Calculated properties

| Crystal | Symmetry | System | Functional | Remark | Result |
|---|---|---|---|---|---|
| MoSi$_{2}$ | I4/mmm, tetragonal | C11b-type structure, uniaxially strained normal to (110), without Poisson contraction | r²SCAN | - | relative change in volume ΔV/V$_{0}$ under 1.2% tensile strain 1.2 %; relative change in volume ΔV/V$_{0}$ under 3% tensile strain 3.0 %; relative change in volume ΔV/V$_{0}$ under 6% tensile strain 6.0 %; relative change in volume ΔV/V$_{0}$ under 9% tensile strain 9.0 % |
| Ta | Im$\bar{3}$m, cubic | uniaxial strain ⊥ (100), zero transverse strain | r²SCAN | past the first instability in r2SCAN | relative change in volume ΔV/V$_{0}$ under 57% tensile strain 57.0 %; relative change in volume ΔV/V$_{0}$ under 60% tensile strain 60.0 %; relative change in volume ΔV/V$_{0}$ under 63% tensile strain 63.0 %; relative change in volume ΔV/V$_{0}$ under 66% tensile strain 66.0 %; relative change in volume ΔV/V$_{0}$ under 69% tensile strain 69.0 % |
| HfO$_{2}$ | P2$_{1}$/c, monoclinic | baddeleyite structure, a < b < c, β = 100°, (011)[100] shear, all other stress components relaxed | r²SCAN | - | relative volume change at 1.4% shear strain -0.1 %; relative volume change at 3.5% shear strain -0.4 %; relative volume change at 7% shear strain -0.7 %; relative volume change at 8.8% shear strain -0.8 %; relative volume change at 10.5% shear strain -0.8 %; relative volume change at 11.4% shear strain -0.6 % |
| SrTiO$_{3}$ | Pm$\bar{3}$m, cubic | cubic perovskite lattice, sheared along [001] on the (110) plane, other strains unconstrained | r²SCAN | in r2SCAN the structure is unstable, or nearly so, even before it's strained | relative volume change at 42% shear strain 7.6 %; relative volume change at 45.5% shear strain 9.5 %; relative volume change at 49% shear strain 11.5 %; relative volume change at 52.5% shear strain 13.6 % |
| AlN | P63mc | ordered alloy with Ga on 1 of 4 Al sites, wurtzite structure, neutral Al3GaN4 cell of symmetry P3m1, Ga fills whole (0001) planes, in shear on (10-10) along [-12-10], other stresses relaxed | r²SCAN | - | relative volume change at 21% shear strain -1.8 %; relative volume change at 24.5% shear strain -2.7 %; relative volume change at 26.2% shear strain -3.2 %; relative volume change at 28% shear strain -3.9 % |
| Si | Fd$\bar{3}$m, cubic | ordered substitutional alloy with Bi occupying 1/16 of the Si sites, charge-neutral Si$_{15}$Bi cell with F$\bar{4}$3m symmetry, sheared on the (111) plane in the [11$\bar{2}$] direction, remaining stresses relaxed to zero | r²SCAN | - | relative volume change at 42% shear strain -6.1 %; relative volume change at 44% shear strain -6.7 %; relative volume change at 45.5% shear strain -7.2 %; relative volume change at 46.4% shear strain -7.5 %; relative volume change at 47.2% shear strain -7.8 %; relative volume change at 49% shear strain -8.5 % |
| AuAl$_{2}$ | Fm$\bar{3}$m, cubic | fluorite structure, uniaxial tension along [111], all other stress components relaxed | r²SCAN | - | relative change in volume ΔV/V$_{0}$ under 15% tensile strain 6.2 %; relative change in volume ΔV/V$_{0}$ under 17.5% tensile strain 7.2 %; relative change in volume ΔV/V$_{0}$ under 20% tensile strain 8.6 %; relative change in volume ΔV/V$_{0}$ under 22.5% tensile strain 10.0 %; relative change in volume ΔV/V$_{0}$ under 25% tensile strain 11.4 %; relative change in volume ΔV/V$_{0}$ under 27.5% tensile strain 12.4 % |
| Mo | Im$\bar{3}$m, cubic | under (123)[11$\bar{1}$] shear, all other stress components relaxed | r²SCAN | - | relative volume change at 21% shear strain 1.8 %; relative volume change at 24.5% shear strain 2.2 %; relative volume change at 26.2% shear strain 2.5 %; relative volume change at 28% shear strain 2.6 % |
| Si3N4 | P63/m | β-Si3N4-type structure, in tension along [10-11], other stresses relaxed | r²SCAN | - | relative change in volume ΔV/V$_{0}$ under 15% tensile strain 7.1 %; relative change in volume ΔV/V$_{0}$ under 17.5% tensile strain 8.5 %; relative change in volume ΔV/V$_{0}$ under 20% tensile strain 9.9 %; relative change in volume ΔV/V$_{0}$ under 22.5% tensile strain 11.5 %; relative change in volume ΔV/V$_{0}$ under 24% tensile strain 12.8 %; relative change in volume ΔV/V$_{0}$ under 25% tensile strain 13.6 % |
| Cu | Fm$\bar{3}$m, cubic | [111] tensile deformation with full transverse and shear relaxation | r²SCAN | past the first instability in r2SCAN | relative change in volume ΔV/V$_{0}$ under 22.5% tensile strain 15.2 %; relative change in volume ΔV/V$_{0}$ under 25% tensile strain 17.1 %; relative change in volume ΔV/V$_{0}$ under 27.5% tensile strain 19.1 % |
| Ir | Fm$\bar{3}$m, cubic | under (111)[1$\bar{1}$0] shear, all other stress components relaxed | r²SCAN | - | relative volume change at 1.4% shear strain 0.0 %; relative volume change at 3.5% shear strain 0.1 %; relative volume change at 7% shear strain 0.3 %; relative volume change at 10.5% shear strain 0.6 % |
| SiO$_{2}$ | P3$_{1}$21, trigonal | α-quartz structure, uniaxial tension along [10$\bar{1}$$\bar{1}$], all other stress components relaxed | r²SCAN | the indices depend on the axes' setting, which may be turned 180° about c from the usual one | relative change in volume ΔV/V$_{0}$ under 1% tensile strain 1.1 %; relative change in volume ΔV/V$_{0}$ under 2.5% tensile strain 3.0 %; relative change in volume ΔV/V$_{0}$ under 3.8% tensile strain 4.6 %; relative change in volume ΔV/V$_{0}$ under 4.4% tensile strain 5.6 %; relative change in volume ΔV/V$_{0}$ under 4.7% tensile strain 6.0 % |